Simulation summary

According to DFT-r2SCAN, MgAl2S4 in Pna21 has an incompressibility of 39 GPa.